Simulation summary

## Cu [Fm-3m], Ag-B pair (Ag on Cu's site and interstitial B), 108-site supercell, 2.14 Å apart, sharing 4 host neighbours, B beside 5 Cu
RPBE on rescaled r2SCAN geometries results
remark: not checked against measurements; the lone B has another site of nearly the same energy
pair binding energy (positive when binding is favorable): -0.283 eV

## fluorinated (-111) surface of monoclinic HfO₂ with 18.3 F atoms per nm², C atom (bonded to 3 H and C; C-C 1.50 Å) of intact adsorbed Si(OEt)4, surface coverage 0.76 nm⁻²
PBEsol ΔSCF on r2SCAN+rVV10 geometries results
remark: not checked against measurements; the surface is metastable, as it has a lower form; a bond of the surface opens
C 1s CLS referenced to C bonded to 3 H and C in the free Si(OEt)4 molecule: 0.60 eV

## cubic BAs [F-43m], In-for-B substitution (InB), neutral charge state
r2SCAN + T-matrix results
remark: not checked against measurements
first (lowest) phonon-scattering resonance frequency, from phase shifts, whether sharp or broad: 2.9 THz

## amorphous indium gallium zinc oxide with an atomic ratio of In:Ga:Zn = 1:3:6, O atom (bonded to 1 Ga and 3 Zn; 2.99 Å from the defect) at an O vacancy (charge 0; the missing O was bonded to 4 Zn; nearest metals Zn at 1.6 Å, Zn at 1.8 Å, Zn at 1.9 Å, Zn at 2.6 Å and Ga at 3.5 Å)
r2SCAN results
remark: such values missed their lab check; a learned potential made the glass
¹⁷O quadrupole coupling constant (C_Q): 4.07 MHz
η (EFG): 0.40